First-principles data

- CuInSSe (R3m), (11-20) surface, 4.0 Å film: GGA-PBE surface energy γ 0.21 J/m²
- LaNiBN(100) (#129), 3.8 Å slab: GGA-PBEsol (remark: doubtful: it includes the strain energy of another functional's geometry) surface energy γ 1.81 J/m²
- GaAl2AsSb2(11-20) (#156), 4.3 Å slab: GGA-PBEsol (remark: doubtful: it includes the strain energy of another functional's geometry) surface energy γ 0.55 J/m²
- In2GaTe3 (Immm), (100) surface, 8.7 Å film: GGA-PBE surface energy γ 0.26 J/m²
- elemental silver (Ag) (#166), (10-11) face, 7.4 Å slab: DFT-LDA (remark: doubtful: it includes the strain energy of another functional's geometry) surface energy γ 1.18 J/m² [observed: Ag (Fm-3m): mean surface energy = 1.14 J/m²]
- NaHg2 (P6/mmm), (10-10) surface, 13.4 Å film: PET-OMat-S (machine-learned potential) surface energy γ 0.32 J/m²
- Sb2POCl (P4/nmm), (100) surface, 7.8 Å film: GGA-PBEsol surface energy γ 0.26 J/m²
- zinc-blende cadmium selenide(110) (#216), 4.4 Å slab: GGA-PBEsol (remark: doubtful: it includes the strain energy of another functional's geometry) surface energy γ 0.28 J/m²
- CoPtSi2(010) (#26), 5.9 Å slab: DFT-LDA (remark: doubtful: it includes the strain energy of another functional's geometry) surface energy γ 2.62 J/m²
- hexagonal lutetium(III) oxide(0001), 5.8 Å slab: MACE-MPA-0 (machine-learned potential) surface energy γ 0.76 J/m²
- orthorhombic tridymite (SiO2) (C2221), (110) surface, 13.1 Å film: DFT-LDA (remark: doubtful: it includes the strain energy of another functional's geometry) surface energy γ 1.98 J/m² [observed: SiO2 (amorphous): mean surface energy = 0.259 J/m² (296 K, heat of solution)]
- Ga2Al3AsSb4 (R3m), (11-20) surface, 8.6 Å film: GGA-PBEsol surface energy γ 0.59 J/m²
- NiAu(10-10) (#166), 4.1 Å slab: GGA-PBE surface energy γ 1.10 J/m²
- HfZrN2 (P-6m2), (11-20) surface, 6.2 Å film: GGA-PBE (remark: doubtful: it includes the strain energy of another functional's geometry) surface energy γ 2.68 J/m²
- LaNi2SnSi(100) (#107), 6.4 Å slab: r²SCAN surface energy γ 1.33 J/m²
- MoSi2-type Zr2Pd(100), 5.0 Å slab: r²SCAN (remark: doubtful: it includes the strain energy of another functional's geometry) surface energy γ 2.04 J/m²
- rutile WO2 (P42/mnm), (100) surface, 7.5 Å film: AM05 surface energy γ 1.74 J/m²
- Cs (P63/mmc), (0001) surface, 8.8 Å film: GGA-PBE surface energy γ 0.06 J/m²
- Y3Ru (Pnma), (100) surface, 7.2 Å film: GGA-PBEsol surface energy γ 1.09 J/m²
- HfPtSi(110) (#216), 4.3 Å slab: GGA-PBE surface energy γ 1.93 J/m²
- C54 TiSi2 (Fddd), (010) surface, 8.2 Å film: GGA-PBEsol surface energy γ 2.17 J/m²
- CdZn2SSe2(11-20) (#156), 10.1 Å slab: PBE+D3(BJ) (remark: doubtful: it includes the strain energy of another functional's geometry) surface energy γ 0.56 J/m²
- orthorhombic NiGe (Pnma), (010) surface, 5.2 Å film: GGA-PBE surface energy γ 1.36 J/m²
- CaC2-type LuC2 (I4/mmm), (100) surface, 3.5 Å film: revPBE+D3(BJ) (remark: doubtful: it includes the strain energy of another functional's geometry) surface energy γ 1.50 J/m²